First-principles data

We ran HSE06 on r2SCAN geometries on a Zn atom (bonded to 5 O at 1.97 to 2.20 Å) in a-In–Ga–Zn–O with cation ratio In:Ga:Zn = 1:3:2 (quenched structure 6, no defects) (remark: such values missed their lab check; a learned potential made the glass) and found that its ⁶⁷Zn quadrupolar coupling constant C_Q is 15.7 MHz.

When a Zn atom (bonded to 3 O at 1.84 to 1.97 Å) in gallium zinc oxide (amorphous, 1 Ga per 1 Zn) (quenched structure 3, no defects) is calculated with DFT-r2SCAN (remark: such values missed their lab check; a learned potential made the glass), the ⁶⁷Zn quadrupolar coupling constant C_Q is 48.8 MHz and the asymmetry η_Q of the quadrupole coupling tensor is 0.42.

We ran DFT-r2SCAN on a Zn atom (bonded to 5 O at 1.91 to 2.27 Å) in gallium zinc oxide (amorphous, 1 Ga per 5 Zn) (quenched structure 5, no defects) (remark: such values missed their lab check; a learned potential made the glass) and found that its ⁶⁷Zn quadrupolar coupling constant C_Q is -27.6 MHz and its asymmetry η_Q of the quadrupole coupling tensor is 0.66.

We ran LAK on r2SCAN geometries on a Zn atom (bonded to 4 O; 3.72 Å from the defect) at an O vacancy holding two H (charge 0; as two H on metals; the missing O was bonded to 3 In and 1 Zn; nearest metals Zn at 2.3 Å, In at 2.3 Å, In at 2.4 Å, In at 2.5 Å and In at 3.0 Å) in a-In–Ga–Zn–O with cation ratio In:Ga:Zn = 1:3:6 (remark: such values missed their lab check; a learned potential made the glass) and found that its ⁶⁷Zn quadrupolar coupling constant C_Q is -23.3 MHz.